First-principles data

r²SCAN run on Al₂FeMn (space group P4/mmm) finished: imaginary part of the dielectric constant due to interband transitions at 0.5 eV = 55, imaginary part of the dielectric constant due to interband transitions at 0.75 eV = 32, imaginary part of the dielectric constant due to interband transitions at 1 eV = 32, imaginary part of the dielectric constant due to interband transitions at 1.25 eV = 31, imaginary part of the dielectric constant due to interband transitions at 1.5 eV = 28, imaginary part of the dielectric constant due to interband transitions at 2 eV = 19
r²SCAN run on AgCuLa₂ (space group Pmn2₁) finished: imaginary part of the dielectric constant due to interband transitions at 3 eV = 6.5, imaginary part of the dielectric constant due to interband transitions at 5 eV = 4.2
r²SCAN run on Ca2IrPdSn4 (space group Amm2) finished: imaginary part of the dielectric constant due to interband transitions at 3 eV = 12, imaginary part of the dielectric constant due to interband transitions at 5 eV = 7.7
r2SCAN+rVV10 run on RhLa₆Se₃S₂ (space group C2/m) finished: imaginary part of the dielectric constant due to interband transitions at 3 eV = 7.1, imaginary part of the dielectric constant due to interband transitions at 5 eV = 7.3
r²SCAN run on ordered SrPd₂Sn₁.₅Ge₀.₅ (space group P4̄m2) finished: imaginary part of the dielectric constant due to interband transitions at 3 eV = 4.6, imaginary part of the dielectric constant due to interband transitions at 5 eV = 7.1
r²SCAN run on IrRuCaSi₂ (space group I4̄m2) finished: imaginary part of the dielectric constant due to interband transitions at 3 eV = 10, imaginary part of the dielectric constant due to interband transitions at 5 eV = 7.0
r²SCAN run on AuRhMg₂ (space group Fm3̄m) finished: imaginary part of the dielectric constant due to interband transitions at 3 eV = 12, imaginary part of the dielectric constant due to interband transitions at 5 eV = 3.3
r²SCAN run on Zn₂IrMg₈ (space group Imm2) finished: imaginary part of the dielectric constant due to interband transitions at 0.5 eV = 108, imaginary part of the dielectric constant due to interband transitions at 0.75 eV = 61, imaginary part of the dielectric constant due to interband transitions at 1 eV = 40, imaginary part of the dielectric constant due to interband transitions at 1.25 eV = 29, imaginary part of the dielectric constant due to interband transitions at 1.5 eV = 28, imaginary part of the dielectric constant due to interband transitions at 2 eV = 19
r²SCAN run on La4B4Cl5 (space group C2/m) finished: imaginary part of the dielectric constant due to interband transitions at 3 eV = 3.1, imaginary part of the dielectric constant due to interband transitions at 5 eV = 3.1
r²SCAN run on GaIrSc₂ (space group P4/mmm) finished: imaginary part of the dielectric constant due to interband transitions at 3 eV = 13, imaginary part of the dielectric constant due to interband transitions at 5 eV = 12
r²SCAN run on Pt₃Sc₂Si₅ (space group Cmc2₁) finished: imaginary part of the dielectric constant due to interband transitions at 0.5 eV = 26, imaginary part of the dielectric constant due to interband transitions at 0.75 eV = 29, imaginary part of the dielectric constant due to interband transitions at 1 eV = 24, imaginary part of the dielectric constant due to interband transitions at 1.25 eV = 22, imaginary part of the dielectric constant due to interband transitions at 1.5 eV = 22, imaginary part of the dielectric constant due to interband transitions at 2 eV = 22
r2SCAN+rVV10 run on Sn₂GaSb (space group I4̄2d) finished: imaginary part of the dielectric constant due to interband transitions at 0.5 eV = 3.3, imaginary part of the dielectric constant due to interband transitions at 0.75 eV = 4.0, imaginary part of the dielectric constant due to interband transitions at 1 eV = 7.0, imaginary part of the dielectric constant due to interband transitions at 1.25 eV = 21, imaginary part of the dielectric constant due to interband transitions at 1.5 eV = 22, imaginary part of the dielectric constant due to interband transitions at 2 eV = 15
r²SCAN run on Hf8Pd3Cu (space group P4/mmm) finished: imaginary part of the dielectric constant due to interband transitions at 0.5 eV = 47, imaginary part of the dielectric constant due to interband transitions at 0.75 eV = 38, imaginary part of the dielectric constant due to interband transitions at 1 eV = 29, imaginary part of the dielectric constant due to interband transitions at 1.25 eV = 29, imaginary part of the dielectric constant due to interband transitions at 1.5 eV = 24, imaginary part of the dielectric constant due to interband transitions at 2 eV = 26
r²SCAN run on ScMg3Pd12 (space group P4/mmm) finished: imaginary part of the dielectric constant due to interband transitions at 0.5 eV = 69, imaginary part of the dielectric constant due to interband transitions at 0.75 eV = 39, imaginary part of the dielectric constant due to interband transitions at 1 eV = 23, imaginary part of the dielectric constant due to interband transitions at 1.25 eV = 17, imaginary part of the dielectric constant due to interband transitions at 1.5 eV = 17, imaginary part of the dielectric constant due to interband transitions at 2 eV = 19
r²SCAN run on PtSc₂Si₂ (space group P4/mbm) finished: imaginary part of the dielectric constant due to interband transitions at 3 eV = 17, imaginary part of the dielectric constant due to interband transitions at 5 eV = 9.2
r²SCAN run on Pt₅PdMg₄ (space group Pmmm) finished: imaginary part of the dielectric constant due to interband transitions at 0.5 eV = 72, imaginary part of the dielectric constant due to interband transitions at 0.75 eV = 48, imaginary part of the dielectric constant due to interband transitions at 1 eV = 39, imaginary part of the dielectric constant due to interband transitions at 1.25 eV = 23, imaginary part of the dielectric constant due to interband transitions at 1.5 eV = 18, imaginary part of the dielectric constant due to interband transitions at 2 eV = 18
r²SCAN run on Y3HfZr2N6 (space group C2/m) finished: imaginary part of the dielectric constant due to interband transitions at 0.5 eV = 22, imaginary part of the dielectric constant due to interband transitions at 0.75 eV = 8.1, imaginary part of the dielectric constant due to interband transitions at 1 eV = 3.6, imaginary part of the dielectric constant due to interband transitions at 1.25 eV = 2.1, imaginary part of the dielectric constant due to interband transitions at 1.5 eV = 1.4, imaginary part of the dielectric constant due to interband transitions at 2 eV = 0.67
r²SCAN run on TiMoP (space group P-62m) finished: imaginary part of the dielectric constant due to interband transitions at 3 eV = 24, imaginary part of the dielectric constant due to interband transitions at 5 eV = 7.5
r²SCAN run on InSc₆As₂Te₃ (space group C2/m) finished: imaginary part of the dielectric constant due to interband transitions at 0.5 eV = 25, imaginary part of the dielectric constant due to interband transitions at 0.75 eV = 18, imaginary part of the dielectric constant due to interband transitions at 1 eV = 16, imaginary part of the dielectric constant due to interband transitions at 1.25 eV = 16, imaginary part of the dielectric constant due to interband transitions at 1.5 eV = 13, imaginary part of the dielectric constant due to interband transitions at 2 eV = 9.1
r²SCAN run on Sn₆NiSc₂ (space group Cmmm) finished: imaginary part of the dielectric constant due to interband transitions at 0.5 eV = 76, imaginary part of the dielectric constant due to interband transitions at 0.75 eV = 52, imaginary part of the dielectric constant due to interband transitions at 1 eV = 34, imaginary part of the dielectric constant due to interband transitions at 1.25 eV = 37, imaginary part of the dielectric constant due to interband transitions at 1.5 eV = 36, imaginary part of the dielectric constant due to interband transitions at 2 eV = 25
r²SCAN run on ThY₃Li₄S₈ (space group R3̄m) finished: imaginary part of the dielectric constant due to interband transitions at 3 eV = 0.06, imaginary part of the dielectric constant due to interband transitions at 5 eV = 5.2
r²SCAN run on RhCoTi₂ (space group P4/mmm) finished: imaginary part of the dielectric constant due to interband transitions at 0.5 eV = 49, imaginary part of the dielectric constant due to interband transitions at 0.75 eV = 43, imaginary part of the dielectric constant due to interband transitions at 1 eV = 42, imaginary part of the dielectric constant due to interband transitions at 1.25 eV = 34, imaginary part of the dielectric constant due to interband transitions at 1.5 eV = 26, imaginary part of the dielectric constant due to interband transitions at 2 eV = 15
r²SCAN run on Pb (space group Im3̄m) finished: imaginary part of the dielectric constant due to interband transitions at 3 eV = 15, imaginary part of the dielectric constant due to interband transitions at 5 eV = 1.5
r²SCAN run on AgRhMg (space group P3m1) finished: imaginary part of the dielectric constant due to interband transitions at 0.5 eV = 43, imaginary part of the dielectric constant due to interband transitions at 0.75 eV = 27, imaginary part of the dielectric constant due to interband transitions at 1 eV = 28, imaginary part of the dielectric constant due to interband transitions at 1.25 eV = 30, imaginary part of the dielectric constant due to interband transitions at 1.5 eV = 24, imaginary part of the dielectric constant due to interband transitions at 2 eV = 18
r²SCAN run on CuRu₂Hf₃ (space group P4/mmm) finished: imaginary part of the dielectric constant due to interband transitions at 0.5 eV = 34, imaginary part of the dielectric constant due to interband transitions at 0.75 eV = 24, imaginary part of the dielectric constant due to interband transitions at 1 eV = 25, imaginary part of the dielectric constant due to interband transitions at 1.25 eV = 26, imaginary part of the dielectric constant due to interband transitions at 1.5 eV = 28, imaginary part of the dielectric constant due to interband transitions at 2 eV = 19
r²SCAN run on Rh₄Sr₃Si₄ (space group Immm) finished: imaginary part of the dielectric constant due to interband transitions at 0.5 eV = 60, imaginary part of the dielectric constant due to interband transitions at 0.75 eV = 42, imaginary part of the dielectric constant due to interband transitions at 1 eV = 34, imaginary part of the dielectric constant due to interband transitions at 1.25 eV = 26, imaginary part of the dielectric constant due to interband transitions at 1.5 eV = 21, imaginary part of the dielectric constant due to interband transitions at 2 eV = 14
r²SCAN run on PbAuPr (space group P6₃/mmc) finished: imaginary part of the dielectric constant due to interband transitions at 0.5 eV = 28, imaginary part of the dielectric constant due to interband transitions at 0.75 eV = 63, imaginary part of the dielectric constant due to interband transitions at 1 eV = 42, imaginary part of the dielectric constant due to interband transitions at 1.25 eV = 33, imaginary part of the dielectric constant due to interband transitions at 1.5 eV = 29, imaginary part of the dielectric constant due to interband transitions at 2 eV = 16
r²SCAN run on Ni₄Ti₃Si₄ (space group Immm) finished: imaginary part of the dielectric constant due to interband transitions at 0.5 eV = 62, imaginary part of the dielectric constant due to interband transitions at 0.75 eV = 36, imaginary part of the dielectric constant due to interband transitions at 1 eV = 34, imaginary part of the dielectric constant due to interband transitions at 1.25 eV = 32, imaginary part of the dielectric constant due to interband transitions at 1.5 eV = 22, imaginary part of the dielectric constant due to interband transitions at 2 eV = 24
r²SCAN run on RhPtSr₂N₂ (space group Pmmm) finished: imaginary part of the dielectric constant due to interband transitions at 0.5 eV = 28, imaginary part of the dielectric constant due to interband transitions at 0.75 eV = 12, imaginary part of the dielectric constant due to interband transitions at 1 eV = 5.3, imaginary part of the dielectric constant due to interband transitions at 1.25 eV = 5.1, imaginary part of the dielectric constant due to interband transitions at 1.5 eV = 4.4, imaginary part of the dielectric constant due to interband transitions at 2 eV = 3.6
r²SCAN run on Sc₂La₂Ge₂O (space group I4/mmm) finished: imaginary part of the dielectric constant due to interband transitions at 3 eV = 11, imaginary part of the dielectric constant due to interband transitions at 5 eV = 7.7
r²SCAN run on ZnPd₄Ti₄ (space group I4/mmm) finished: imaginary part of the dielectric constant due to interband transitions at 3 eV = 19, imaginary part of the dielectric constant due to interband transitions at 5 eV = 9.0
r²SCAN run on Mo₂Y₅C₇ (space group Cmmm) finished: imaginary part of the dielectric constant due to interband transitions at 3 eV = 13, imaginary part of the dielectric constant due to interband transitions at 5 eV = 6.7